Simulation summary

compound  system  functional  remark  log10 of the rate constant of crossing the barrier in s⁻¹ (from the adsorbed state, 25 °C)  log10 of the rate constant of crossing the barrier in s⁻¹ (from the adsorbed state, 250 °C)
amorphous SiO2 with 1.4 free OH per nm²  etch step (*O)2SiF2 + HF(g) → (*O)SiF3 + *OH (HF breaking the Si-O back bond, with a neighbouring group of the surface as the proton's relay; once the site has reacted with 1 HF), at the Si that starts bonded to F at 1.58, F at 1.58, O at 1.59 and O at 1.60 Å, whose 1.60 Å bond breaks, 1.45 nm² cell  transition-state theory on rev-vdW-DF2//r2SCAN+rVV10  r2SCAN+rVV10 missed its lab check on barriers; in some methods the barrier is that of a needless saddle; one patch of a glass that a learned potential made; one site of one small amorphous model; other bonds change too; the surface is metastable, as it has a lower form  -7.9  1.0